Calculated properties

Ti-Rh compound TiRh₃ [P6₃/mmc, hexagonal], substitutional Fe on the Rh site (Fe(Rh)), 1 of 18 replaced; HSE06; density of electronic states g(E) within roughly 0.4 eV on either side of the Fermi level: 0.569 states/eV per atom; DOS spin polarization near E_F: -0.41 %; total spin magnetic moment of the cell: 3.474 Bohr magnetons; largest on-site spin moment: 3.635 Bohr magnetons
cesium palladium hydride (Cs₂PdH₄) [P4₂/mnm, tetragonal]; PBEsol+DMFT; largest long-lived d-shell local moment in the paramagnetic state: 0.016 Bohr magnetons; max. instantaneous d moment: 0.659 Bohr magnetons
Ga₃Al₅PAs₇ [Pm, monoclinic], neutral As vacancy (V(As)) (site 7 of 7), 32-atom supercell; r2SCAN (remark: doubtful); total spin magnetic moment of the cell: 1 Bohr magnetons
Ti-Co-In compound Ti₂CoIn [C2/m, monoclinic], (100) face, 12.3 Å thick layer; LDA; density of electronic states g(E) within roughly 0.2 eV on either side of the Fermi level: 0.909 states/eV per atom
yttrium manganese palladium silicide (YMnPdSi₂) [I4̄m2, tetragonal]; PBEsol+DMFT; largest long-lived d-shell local moment in the paramagnetic state: 1.444 Bohr magnetons; max. instantaneous d moment: 2.353 Bohr magnetons; quasiparticle mass renormalization: 2.152
Ni-Pd-Al compound Ni₄Pd₃Al [Fmmm, orthorhombic]; PBEsol; DOS spin polarization near E_F: -34.16 %; largest on-site spin moment: 0.443 Bohr magnetons
Pt-Cu compound PtCu₃ [Fmmm, orthorhombic]; EAM (force field); arithmetic mean of the Voigt and Reuss shear moduli: 52.56 GPa; VRH Young's modulus: 142.2 GPa; elastic stiffness coefficient c11: 189.2 GPa; elastic stiffness coefficient c12: 138.1 GPa; elastic stiffness coefficient c13: 146.6 GPa; elastic stiffness coefficient c33: 209.7 GPa
In₃Ga₃PSb₅ [Pmm2, orthorhombic], neutral Ga on the Sb site (Ga(Sb)) (site 2 of 3), 24-atom supercell; r2SCAN; density of electronic states g(E) within roughly 0.4 eV on either side of the Fermi level: 0.252 states/eV per atom
RbKOsO₂F₄ [Cm, monoclinic]; HSE06 (remark: doubtful: two programs disagree under PBEsol); mean atomic volume: 16.5 Å³/atom
Na5BrI4 [I4/mmm]; LDA; average electron effective mass: 0.27 m0
(110)-oriented CaC₄O₄ surface [I4₁/amd, tetragonal], 7.3 Å thick layer; PET-OMat-S (machine-learned potential); surface energy: 0.35 J/m2
Ca-Ir-Ga compound CaIrGa₃ [I4mm, tetragonal], neutral Ca on the Ga site (Ca(Ga)) (8-fold site), 25-atom cell, chemical potentials of the pure elements; optB88-vdW (remark: doubtful: it includes the strain energy of another functional's geometry); defect formation enthalpy ΔH_f: 0.64 eV
Ti3Nb2W2N7 [P3m1], Hf substituting for W (site 2 of 2), 12.5% Hf; r2SCAN; a: 2.899 Å; c-axis lattice parameter: 19.64 Å; mean dopant–neighbour distance over the 6 closest atoms: 2.203 Å; volumetric strain based on volume per atom: 0.574 %
MgZn₃Se₂Te₂ [P3m1, trigonal], substitutional Fe on the Zn site (Fe(Zn)) (next to 1 Se and 3 Te), 1 of 12 replaced; r2SCAN (remark: doubtful: the run may have ended in a false, metastable or unconverged electronic or spin state); ΔE_sub: 1.47 eV
SrLaGa2 [P-1], Cd substituting for Ga (8-fold site), 1 in 16; r2SCAN; density of electronic states g(E) within roughly 0.4 eV on either side of the Fermi level: 0.722 states/eV per atom
magnesium yttrium hafnium oxide (MgY₂HfO₆) [R3, rhombohedral], neutral Y on the Hf site (Y(Hf)), 40-atom supercell; r²SCAN+D3(BJ)-ATM; total spin magnetic moment of the cell: 1 Bohr magnetons; largest on-site spin moment: 0.133 Bohr magnetons